[RPBE] perfect crystal of C11b MoSi2, minimal cell that admits no slip, under tension along the (112) plane normal at 0 K, no transverse strain or shear, positive stress means tension: normal stress (at 0% strain) = 0.1 GPa, normal stress (at 3% strain) = 11.8 GPa, normal stress (at 6% strain) = 20.5 GPa, normal stress (at 9% strain) = 26.9 GPa, normal stress (at 12% strain) = 30.9 GPa, normal stress (at 15% strain) = 32.5 GPa
[rev-vdW-DF2] bare Ru(0001), band of the antisymmetric C-H stretch of CH3 bonded to N (10 modes per cell) at the reacting site after the step Ti(NMe2)4 → Ti(NMe2)3* + NMe2*, 1.0 nm² cell (remark: such values missed their lab check in r2SCAN+rVV10; the product may have lower forms): harmonic wavenumber (intensity-weighted mean) = 2895 cm-1
[a mean-field microkinetic model on r²SCAN+rVV10//rev-vdW-DF2 (worse than guessing on published processes)] thermal Co ALD on Co(0001) (Co(acac)2 + NH3), doses: 10 Pa for 2 s then 100 Pa for 10 s, with 5 s purges, acac: acetylacetonate (remark: this model missed its lab check; the model has no sink for the precursor's carbon, so any that stays limits growth; the precursor may be bound too weakly, as this method favours another spin; saturation is unsure, as dense layers rebuild the surface): lowest temperature of the ALD window (scanned from 50 to 400 °C) = 400 °C
[DFT-r2SCAN] amorphous In-Zn oxide (In:Zn = 5:1), O atom (bonded to 4 In; 3.21 Å from the defect) at an O vacancy holding two H (charge +2; as one H on metal and a hydroxyl; the missing O was bonded to 3 In; nearest metals In at 1.9 Å, In at 2.2 Å, In at 2.7 Å, In at 3.1 Å and In at 3.3 Å) (remark: such values missed their lab check; a learned potential made the glass; the sign means little, as η is near 1): quadrupole coupling C_Q of ¹⁷O = -2.60 MHz, field-gradient asymmetry η = 0.95
[DFT-r2SCAN] excess Ag atom in non-crystalline Zr2Al2O7, mean over the most stable site of each cell (remark: not checked against measurements; a learned potential made the glass): transition level above valence band (+2/+1) = 0.52 eV
[HSE06 ΔSCF on r²SCAN+rVV10 geometries] clean bixbyite In2O3(111) surface, Si atom (bonded to N and 3 C) of intact adsorbed SiMe3(NMe2), surface coverage 0.56 nm⁻² (remark: its lab check passed, but had no case like this): core-level Si 2p3/2 binding energy (from the vacuum level of the adsorbate-free surface, calibrated to one measured line) = 106.33 eV
[PBEsol ΔSCF on r²SCAN+rVV10 geometries] SiO2(101) (α-cristobalite, single SiOH: 4.9 nm⁻²), C atom (in C5H14InO; bonded to 3 H and C; one of 2 alike) of reacted InMe2(OiPr) (turned into C5H14InO (with H from the slab, on O)), surface coverage 0.61 nm⁻² (remark: not checked against measurements; other products may be lower): core-level C 1s binding-energy shift (relative to C bonded to 3 H and C in gaseous InMe2(OiPr), a mean over 2 such atoms) = 0.62 eV
[B3LYP-D4/C-PCM] Si–Br bond cleavage by F⁻ in Si(SiH3)3–Br (a cluster model of halogen-etched silicon) in aqueous solution, associative attack at 1 molar etchant, with 2 more water molecules included explicitly (remark: this method missed its lab check; rough, as its top isn't a saddle): Gibbs energy rise at 25 °C (between the two points that set ωB97M-V's barrier) = 37.5 kJ/mol
[DFT-r2SCAN] GaN, gallium vacancy adjacent to a magnesium substitutional on gallium (V_Ga–Mg_Ga), spin-polarized, total moment 3 μB at charge state -1 and 2 μB at charge state -2 (remark: the spin is unsure; the pair isn't bound at some charges; from an extrapolated curve; such barriers missed their lab check, and real ones can be far lower): classical capture barrier from the configuration-coordinate curves (electron capture at charge -1) = 0.34 eV, classical capture barrier from the configuration-coordinate curves (hole capture at charge -2) = 0.67 eV
[binary-encounter-Bethe (BEB) theory on G0W0 levels//ωB97X-D3(BJ)] gaseous Al(CH2Ph)Cl2, name: (benzyl)dichloroaluminium (remark: not checked against measurements): electron-impact ionization rate coefficient (Maxwellian electrons, kT = 2 eV) = 7.3e-16 m³/s, electron-impact ionization rate coefficient (Maxwellian electrons, kT = 3 eV) = 5.8e-15 m³/s, electron-impact ionization rate coefficient (Maxwellian electrons, kT = 5 eV) = 3.7e-14 m³/s, electron-impact ionization rate coefficient (Maxwellian electrons, kT = 10 eV) = 1.9e-13 m³/s
[PBEsol on r²SCAN geometries] Os (P63/mmc), Al replacing Os at the I2 fault, (0001) plane, (remark: not checked against measurements; the reference site may not be converged): segregation energy (on the site nearest the fault plane, negative if bound) = -0.490 eV
[r²SCAN + one-dimensional multiphonon theory with HSE06 coupling] beta-Si3N4 (P63/m), hydrogen in an interstitial position adjacent to a magnesium substitutional on silicon (H_i–Mg_Si), spin state with total moment 1 μB for defect charge 0 and 0 μB for defect charge -1, metastable form of the defect at charge -1 (remark: from an extrapolated curve; near or past the s-wave limit, so it only shows fast capture; such values missed their lab check badly, and real capture can be far faster): direct multiphonon capture cross-section at 300 K (hole capture at charge -1) = 1.2e-13 cm²
[DFT-r2SCAN] amorphous In-Zn oxide (In:Zn = 2:1), H atom (neighbours In at 1.77 Å (which has 4 O), In at 2.26 Å (5 O); nearest O at 2.76 and 2.83 Å) at an O vacancy holding two H (charge +2; as one H on metal and a hydroxyl; the missing O was bonded to 4 In; nearest metals In at 2.1 Å, In at 2.3 Å, In at 2.3 Å, In at 2.7 Å and Zn at 3.7 Å) (remark: such values missed their lab check, which had only other elements; a learned potential made the glass): quadrupole coupling C_Q of ²H = 0.063 MHz, field-gradient asymmetry η = 0.10
[RPBE//r²SCAN+rVV10] fluorinated rutile SnO2(110) surface with F coverage of 9.3 nm⁻², reaction Sn(tfac)* + F* + Htfac(g) → Sn(tfac)2* + HF(g) (tfac = trifluoroacetylacetonate) at a top Sn atom (originally bonded to 5 O and 1 F), surface unit cell of 1.29 nm² (remark: not checked against measurements; a state may be metastable; sensitive to the slab's thickness): reaction energy of the ligand's uptake = 2.44 eV
[DFT-HSE06] HfZrO4 (Pc), tungsten substitutional on hafnium adjacent to a fluorine substitutional on oxygen (W_Hf–F_O), polar orthorhombic phase, Hf and Zr in alternate (001) planes, charge 0, spin 3/2, on the O site with 2 Hf and 1 Zr at a mean 2.11 Å, about C1 symmetry, nucleus: O with 2 Zr at 2.01 to 2.14 Å and 1 W at 2.06 Å, 2.06 Å from the atom with the most spin: isotropic ¹⁷O hyperfine coupling a = -1.37 MHz, axial ¹⁷O hyperfine coupling b (A∥ = a + 2b) = 2.12 MHz, net spin on the atom (in its Voronoi cell) = 0.111 electrons, net p spin on the atom (in its PAW sphere) = 0.022 electrons
[harmonic transition-state theory on optB88-vdW//rev-vdW-DF2] surface reaction I2_ads → 2 I_ads at the Al/Ni-terminated (110) surface of NiAl (remark: the same calculation in rev-vdW-DF2 missed its lab check on barriers; no saddle, as the path falls straight to the products; a reactant or product has no intact minimum): log10 of the backward rate constant in s⁻¹ (300 °C, per site at unit coverages) = -3.5